DFT results

RbLi3In4H4 [Pm] by AK13 (remark: doubtful) -> hole mass (harmonic mean over directions) 0.096 m_e
Pb4CdSeTe4 [I4/mmm] by vdW-DF-cx -> theoretical band gap 0.4 eV
Y3ScO6 [R-3], +2.25% biaxial strain in the (10-10) plane by DFT-r2SCAN (remark: doubtful) -> hole mass (harmonic mean over directions) 1.641 m_e
Rb₂Li₂RhO₄ [C2/m] by SevenNet-l3i5 (machine-learned potential) (remark: without LO-TO splitting) -> highest zone-center phonon frequency 680 cm-1
IrPt₃Cu₂Al₃ [Pmm2] by MACE-MPA-0 (machine-learned potential) (remark: without LO-TO splitting) -> highest zone-center phonon frequency 376 cm-1
V₄MoSi₃ [I4/mcm] by DFT-PBEsol -> volume 13 Å³/atom
Sn₄ZnTe₅ [R-3m] by OFR2 -> density of states within about 0.2 eV of the Fermi level 0.138 states/eV per atom
CBr₂Te₄ [Pna2₁] by PET-OMAD-S (machine-learned potential) (remark: doubtful: it includes the strain energy of another functional's geometry) -> formation energy 0.2 eV/atom
PdSi2 [C2/m] by HSE03 -> theoretical band gap 0.0 eV
GaAl₂P₃ [P3m1], [0001] axis strained uniaxially by -0.8% by DFT-HSE06 -> theoretical smallest direct gap 2.888 eV
Cs₂MgSnSe₄ [I-42m] by WC -> theoretical smallest direct gap 1.827 eV
TiNi6Bi [P4/mmm] by MACE-MPA-0 (machine-learned potential) (remark: without LO-TO splitting) -> highest zone-center phonon frequency 270 cm-1
Cd₂Al₂Te₄Se [P-3m1] by PET-OMat-S+D3(BJ) (machine-learned potential) -> lowest optical phonon at the zone centre (negative if imaginary) 20.05 cm⁻¹
ZrAuGa [P-6m2] by DFT-r2SCAN -> volume 19 Å³/atom
AuCu₂Al [P4/mmm], constrained to the PdCu₂Al lattice by DFT-HSE06 -> theoretical band gap 0.0 eV
GeSc₂S₄ [Cccm] by PET-OMAD-S (machine-learned potential) -> volume 20 Å³/atom
ordered Ti₄Si₀.₅Ge₀.₅C₂S [Imm2], at 16 GPa by DFT-r2SCAN -> density of states within about 0.4 eV of the Fermi level 0.316 states/eV per atom
ordered Ge₀.₅Sn₀.₅Te₂ [Cmc2₁] by BEEF-vdW (remark: doubtful: it includes the strain energy of another functional's geometry) -> formation energy 0.0 eV/atom
TeSe [P1] by DFT-HSE06 (remark: doubtful: it includes the strain energy of another functional's geometry) -> formation energy 0.1 eV/atom
HfZr2S3Se3 [R3] by sX-LDA -> theoretical band gap 1.0 eV
SrCrO₂ [P4/mmm], constrained to the SrCuO₂ lattice by optB88-vdW -> density of states within about 0.2 eV of the Fermi level 0.749 states/eV per atom, mean Fermi velocity 2.073 10⁵ m/s, spin polarisation near the Fermi level 76.73 %, largest spin moment on one atom 2.753 μB
C₂F₃N [P2₁/c], at 1.5 GPa by HSE06+D3(BJ) (remark: doubtful) -> mean electron effective mass 2.95 m_e
RuFeP4 [P2/m], -1% biaxial strain in the (001) plane by MACE-MPA-0 (machine-learned potential) -> energy relative to the unstrained cell 3.447 meV/atom, mean in-plane stress, positive in tension -4.084 GPa
CrFe₂Ni₅ [I4/mmm], -3% (001) biaxial strain by MEAM (force field) -> energy relative to the unstrained cell 17.19 meV/atom, mean in-plane stress, positive in tension -8.318 GPa
BaPbRhGe₂ [I4mm] by SevenNet-l3i5 (machine-learned potential) -> elastic constant C44 16.23 GPa, Poisson's ratio (Hill average) 0.377, longitudinal speed of sound in a polycrystal 3.324 km/s, transverse speed of sound in a polycrystal 1.477 km/s, elastic Debye temperature 170.3 K
Sb₂Se₂Te [R3m], strained +1.2% in shear between [11-20] and [0001] by rev-vdW-DF2 -> energy relative to the unstrained cell 0.338 meV/atom, shear stress 0.314 GPa
GaNbO4 [P1] by DFT-HSE06 -> theoretical smallest direct gap 4.149 eV
CsGeBiI₆ [P312] by vdW-DF-C09 (remark: doubtful: it relaxed to a cell whose proportions differ from the given one's by over 8%) -> volume 47 Å³/atom
BaPd₂Al₅ [Immm] by DFT-PBEsol -> theoretical band gap 0.0 eV
FeNiAl₂ [P4/mmm] by DFT-r2SCAN -> lowest optical phonon at the zone centre (negative if imaginary) 203.4 cm⁻¹
C10H14O4Pt [P-1], +1% biaxial strain in the (001) plane, other dimensions held by r2SCAN+rVV10 -> mean distance to the nearest neighbour 1.173 Å, shortest distance from Pt to its first shell of neighbours 1.986 Å, longest distance from Pt to its first shell of neighbours 1.987 Å
ReMo₃O₁₂ [Im-3m] by PET-OMat-S (machine-learned potential) (remark: without LO-TO splitting) -> highest zone-center phonon frequency 899 cm-1